Calculated properties

With transition-state theory on optB88-vdW//r2SCAN+rVV10, we obtain for the reaction MoCl5 → MoCl4* + Cl* at a full inhibitor layer of iodoethane (bound by EtI → C2H4* + I* + ½ H2; 2.7 per nm²), less one molecule per cell, on bare tungsten(110) (1.48 nm² supercell, gas pressure 10 Pa) (remark: not checked against measurements; an unconfirmed saddle; its electronic state is in doubt; the inhibitors move aside, over an unknown barrier; the reference layer relaxed to a lower form; with estimated vibrations) a log10(k_−1/s⁻¹) for the reverse step at 400 °C of 11.1.
With transition-state theory on r2SCAN+rVV10, we obtain for the reaction HfCp(NMe2)3 → C11H22HfN3* + H* (by C-H scission; HfCp(NMe2)3 = (cyclopentadienyl)tris(dimethylamido)hafnium) at a full inhibitor layer of trichloro(propyl)silane (bound by Si(nPr)Cl3 → SiC3H7Cl2* + Cl*; 2.0 per nm²) on bare copper(111) (1.48 nm² supercell, gas pressure 10 Pa) (remark: not checked against measurements; a product has no bond to the surface, and might desorb; the inhibitors move aside, over an unknown barrier; with estimated vibrations) a log10(k_−1/s⁻¹) for the reverse step at 250 °C of 8.5.
With transition-state theory on HSE06-D3(BJ)//r2SCAN+rVV10, we obtain for the reaction C4H9S* + H2 → BuSH + H* at a full inhibitor layer of butanethiol (bound by BuSH + OH* → C4H9S* + H2O; 5.6 per nm²) on Cu2O(100) with 5.6 bridging OH per 100 Å² (model for the native oxide on copper) (1.43 nm² supercell, gas pressure 10 Pa) (remark: r2SCAN+rVV10 missed its lab check on layers' densities and losses; a higher saddle may lie on the way) a log10(k_−1/s⁻¹) for the reverse step at 250 °C of 7.5 and a log10 of the reaction probability at 250 °C of -19.6.
With transition-state theory on HSE06-D3(BJ)//r2SCAN+rVV10, we obtain for the reaction OH* + Hacac → acac* + H2O (Hacac = acetylacetone (enol)) on model native oxide of Mo: a-MoO3, 4.1 OH nm⁻² (1.46 nm² supercell, gas pressure 10 Pa) (remark: r2SCAN+rVV10 missed its lab check on sticking probabilities; one patch of a glass that a learned potential made) a log10(k_−1/s⁻¹) for the reverse step at 250 °C of 12.8 and a log10 of the reaction probability at 250 °C of -1.2.
With transition-state theory on rev-vdW-DF2//r2SCAN+rVV10, we obtain for the reaction HfCl4 → HfCl3* + Cl* at a full inhibitor layer of butanoic acid (bound by nPrCOOH → C4H7O2* + ½ H2; 6.3 per nm²), less one molecule per cell, on bare ruthenium(0001) (1.57 nm² supercell, gas pressure 10 Pa) (remark: not checked against measurements; from a constrained structure, not a true saddle; includes a rearrangement of the surface; the inhibitors move aside, over an unknown barrier; the top may be a constrained point on the way into the layer; with estimated vibrations) a log10(k_−1/s⁻¹) for the reverse step at 250 °C of -9.2.
Calculations on the reaction Ru(chd)(CO)3 → Ru(chd)(CO)2* + CO (Ru(chd)(CO)3 = tricarbonyl(1,3-cyclohexadiene)ruthenium) at a full inhibitor layer of (dimethylamino)trimethylsilane (bound by SiMe3(NMe2) + H* → SiC3H9* + C2H7N; 0.7 per nm²) on methylated amorphous SiO2 (a model of SiOCH), with 2.8 Si-CH3 and 1.4 OH per nm² (1.45 nm² cell, gas at 10 Pa) with transition-state theory on optB88-vdW//r2SCAN+rVV10 (remark: not checked against measurements; a product has no bond to the surface, and might desorb; one patch of a glass that a learned potential made; the slab may have a lower form; with estimated vibrations) yield a log10(k_−1/s⁻¹) for the reverse step at 250 °C of 12.5, an Arrhenius activation energy for desorption of the gaseous product at 250 °C of 0.26 eV and a log10 k_des (k_des in s⁻¹) for the gaseous product at 250 °C of 12.2.
Calculations on the reaction RuO4 → RuO3* + O* at a full inhibitor layer of ethanethiol (bound by EtSH → C2H5S* + ½ H2; 5.0 per nm²) on bare TiN(100) slab (1.78 nm² supercell, gas pressure 10 Pa) with transition-state theory on rev-vdW-DF2//r2SCAN+rVV10 (remark: not checked against measurements; from a constrained structure, not a true saddle; other bonds change too; the inhibitors move aside, over an unknown barrier; with estimated vibrations) yield a log10(k_−1/s⁻¹) for the reverse step at 250 °C of 11.7 and a log10 of the reaction probability at 250 °C of 0.0.
With transition-state theory on r2SCAN+rVV10, we obtain for the reaction N-H* + MoO2(acac)2 → N-MoO2(acac)* + Hacac (MoO2(acac)2 = bis(acetylacetonato)dioxomolybdenum) at a full inhibitor layer of acetylacetone (enol) (bound by Hacac + NH2* → C5H7O2* + NH3; 3.4 per nm²), less one molecule per cell, on NH2/NH-terminated amorphous Si3N4 (4.3 NH2/nm², 4.3 NH/nm²) (1.16 nm² supercell, gas pressure 10 Pa) (remark: not checked against measurements; its edge-sharing tetrahedra may be unusually reactive; one patch of a glass that a learned potential made; the slab has a lower form; with estimated vibrations) a log10(k_−1/s⁻¹) for the reverse step at 250 °C of 3.2 and a log10 of the reaction probability at 250 °C of -17.3.
Calculations on the reaction MoCl5 → MoCl4* + Cl* at a full inhibitor layer of butanoic acid (bound by nPrCOOH → C4H7O* + O* + ½ H2; 3.9 per nm²), less one molecule per cell, on bare molybdenum(110) (1.54 nm² supercell, gas pressure 10 Pa) with transition-state theory on rev-vdW-DF2//r2SCAN+rVV10 (remark: not checked against measurements; other bonds change too; with estimated vibrations) yield a log10(k_−1/s⁻¹) for the reverse step at 400 °C of 7.8 and a log10 of the reaction probability at 400 °C of 0.0.
With transition-state theory on optB88-vdW//r2SCAN+rVV10, we obtain for the reaction O-H* + Ru(PhEt)(Et-chd) → O-Ru(PhEt)(Et-chd·H)* (Ru(PhEt)(Et-chd) = (1-ethyl-1,4-cyclohexadiene)(ethylbenzene)ruthenium) on amorphous TiO2 with 4.1 OH per 100 Å² of surface (1.46 nm² supercell, gas pressure 10 Pa) (remark: r2SCAN+rVV10 missed its lab check on sticking probabilities; a higher saddle may lie on the way; a lower path may exist; one patch of a glass that a learned potential made; the saddle covers only part of the step) a log10(k_−1/s⁻¹) for the reverse step at 250 °C of 5.6.
With transition-state theory on r2SCAN+rVV10, we obtain for the reaction MoF6 → MoF5* + F* on a-Al2O3 with 7.2 F/nm² (1.11 nm² supercell, gas pressure 10 Pa) (remark: this method missed its lab check on sticking probabilities; a lower, reacted state exists; one patch of a glass that a learned potential made; the slab has a lower form) a log10(k_−1/s⁻¹) for the reverse step at 250 °C of 11.9.
Calculations on the reaction H2 → H* + H* (on the surface's metal atoms) on bare tetragonal W2N(001), of the β-Mo2N type (1.46 nm² supercell, gas pressure 10 Pa) with transition-state theory on rev-vdW-DF2//r2SCAN+rVV10 (remark: r2SCAN+rVV10 missed its lab check on barriers; its electronic state is in doubt; the slab has a lower form) yield a log10(k_−1/s⁻¹) for the reverse step at 250 °C of 8.7 and a log10 of the reaction probability at 250 °C of 0.0.
Calculations on the reaction N-H* + MoO2Cl2 → N-MoO2Cl* + HCl on AlN(0001) with 75% of the surface Al atoms bearing NH2 and 25% bearing NH3 (1.00 nm² supercell, gas pressure 10 Pa) with transition-state theory on ωB97M-V//r2SCAN+rVV10 (remark: r2SCAN+rVV10 missed its lab check on sticking probabilities; a higher saddle may lie on the way; a lower path may exist; other bonds change too; the adsorbed by-product has given its proton to another atom; the polar slab has an unscreened field; the saddle may be that of another motion) yield a log10(k_−1/s⁻¹) for the reverse step at 250 °C of 3.7.
Calculations on the reaction C5H7O2* + H2O → Hacac + OH* at a full inhibitor layer of acetylacetone (enol) (bound by Hacac + OH* → C5H7O2* + H2O; 2.8 per nm²) on wurtzite CoO(0001) with 5.7 bridging OH per nm² (a model of native cobalt oxide) (1.40 nm² supercell, gas pressure 10 Pa) with transition-state theory on rev-vdW-DF2//r2SCAN+rVV10 (remark: r2SCAN+rVV10 missed its lab check on layers' densities and losses; a higher saddle may lie on the way; a lower path may exist; the saddle may be that of another motion; this method nearly closes the oxide's gap) yield a log10(k_−1/s⁻¹) for the reverse step at 250 °C of 12.8 and a log10 of the reaction probability at 250 °C of -9.2.
With transition-state theory on ωB97M-V//r2SCAN+rVV10, we obtain for the reaction MoOCl3* + H2 → MoHOCl2* + HCl on amorphous HfO2 substrate with 6.7 OH sites per square nanometer bearing the surface-bound MoOCl3 and Cl fragments of a dissociated MoOCl4 molecule (1.19 nm² supercell, gas pressure 10 Pa) (remark: not checked against measurements; a lower path may exist; one patch of a glass that a learned potential made; other bonds change too; the precursor's own reaction is doubtful; the reference surface relaxed to a lower form) a log10(k_−1/s⁻¹) for the reverse step at 250 °C of 4.2.
Calculations on the reaction HfCp2Cl2 → Hf(C5H5)2Cl* + Cl* (HfCp2Cl2 = dichlorobis(cyclopentadienyl)hafnium) on hydroxylated m-ZrO2(-111) slab carrying 4.5 bridging OH per nm² (1.33 nm² supercell, gas pressure 10 Pa) with transition-state theory on ωB97M-V//r2SCAN+rVV10 (remark: r2SCAN+rVV10 missed its lab check on sticking probabilities) yield a log10(k_−1/s⁻¹) for the reverse step at 250 °C of 8.9.
With transition-state theory on optB88-vdW//r2SCAN+rVV10, we obtain for the reaction [C5H7O2]* + HfCl4 → Cl* + [C5H7O2]HfCl3* at a full inhibitor layer of acetylacetone (enol) (bound by Hacac → C5H7O2* + ½ H2; 2.7 per nm²) on bare cobalt(0001) (1.47 nm² supercell, gas pressure 10 Pa) (remark: not checked against measurements; from a constrained structure, not a true saddle; with estimated vibrations) a log10(k_−1/s⁻¹) for the reverse step at 250 °C of 10.3 and a log10(r_fwd / s⁻¹) per site at 250 °C, reverse reaction neglected of 4.1.
With transition-state theory on optB88-vdW//r2SCAN+rVV10, we obtain for the reaction O-H* + SiHCl3 → O-SiHCl2* + HCl on a-Si2N2O (NH2: 1.7 nm⁻², OH: 3.4 nm⁻², NH: 3.4 nm⁻²) (1.18 nm² supercell, gas pressure 10 Pa) (remark: r2SCAN+rVV10 missed its lab check on sticking probabilities; its edge-sharing tetrahedra may be unusually reactive; one patch of a glass that a learned potential made; the adsorbed by-product has given its proton to another atom; the slab has a lower form) a log10(k_−1/s⁻¹) for the reverse step at 250 °C of 1.6.
With transition-state theory on r2SCAN+rVV10, we obtain for the reaction O-H* + SiMe2(NMe2)2 → O-SiMe2(NMe2)* + HNMe2 (SiMe2(NMe2)2 = bis(dimethylamino)dimethylsilane) on amorphous RuO2 film on Ru(0001) bearing 3.8 OH/nm² (model of the native oxide on Ru) (1.57 nm² supercell, gas pressure 10 Pa) (remark: this method missed its lab check on sticking probabilities; a higher saddle may lie on the way; its electronic state is in doubt; one patch of a glass that a learned potential made; with estimated vibrations) a log10(k_−1/s⁻¹) for the reverse step at 250 °C of 11.6 and a log10 of the reaction probability at 250 °C of 0.0.
With transition-state theory on optB88-vdW//r2SCAN+rVV10, we obtain for the reaction HfI4 → HfI3* + I* on bare cubic TaN(100), distorted (1.54 nm² supercell, gas pressure 10 Pa) (remark: r2SCAN+rVV10 missed its lab check on sticking probabilities; its electronic state is in doubt; the ideal slab's distortion is peculiar to this cell; the product is barely a minimum) a log10(k_−1/s⁻¹) for the reverse step at 250 °C of 11.9.